formula	space group	method	result
(001) Co4GeB surface	No. 62	r²SCAN	γ_surf 1.50 J/m²
TlTe2	Pnnm	r²SCAN+rVV10	average volume per atom 37.7 Å³/atom
FeW17S36	No. 38	HSE	theoretical VBM–CBM gap 0.00 eV
LuAuO2	No. 194	HSE	smallest HSE06 direct gap between the first and second conduction bands near the band edge (up to 5 eV) 0.30 eV